{"compound": "α-cristobalite SiO2(101) surface with 4.9 single silanol groups/nm²", "system": "reaction O-SiH3* + HCOOH → O-SiH2(O2CH)* + H2 (co-reactant's ligand exchange; following O-H* + SiH3(NiPr2) → O-SiH3* + HNiPr2; the grafted Si is bonded to one O of the surface), slab area 1.63 nm² per cell", "method": "HSE06-D3(BJ)//r2SCAN+rVV10", "calculated HOMO–LUMO gap of the thin slab before reaction (including surface states) [eV]": 7.51, "energy of the slab's highest occupied state with respect to vacuum prior to reaction [eV]": -8.85, "vacuum-referenced LUMO level of the slab prior to the reaction [eV]": -1.34, "calculated transition-state bandgap of the thin slab with surface states included [eV]": 5.96, "calculated band gap of the thin slab after the reaction step (surface states included, any gas-phase product removed) [eV]": 7.10, "vacuum-aligned highest occupied eigenvalue of the slab in the final state without any gas-phase product [eV]": -8.38}